Calculated properties

Ag3Cd2BiO6 in C2/m, #12
functional: HSE06
formation enthalpy: -0.66 eV atom⁻¹

ScInO3 in Pmn21, #31
functional: PBEsol
formation enthalpy: -2.45 eV atom⁻¹

Ga2AlN2P in Imm2
functional: MACE-MPA-0 (machine-learned potential)
formation enthalpy: -0.51 eV atom⁻¹

Ba3SrMg4 in P4/mmm, #123
functional: LDA
formation enthalpy: -0.12 eV atom⁻¹

Mg5Co6Al in Immm, #71
functional: HSE06
remark: doubtful: the cell isn't fully relaxed
formation enthalpy: 0.04 eV atom⁻¹

Si5Ge4Sn in Imm2, #44
functional: LDA
remark: doubtful: it includes the strain energy of another functional's geometry
formation enthalpy: 0.05 eV atom⁻¹

Y2Sc2BiTe3 in Cmmm, #65
functional: vdW-DF-cx
formation enthalpy: -1.19 eV atom⁻¹

CsVCl6 in C2/m
functional: PBEsol
formation enthalpy: -1.32 eV atom⁻¹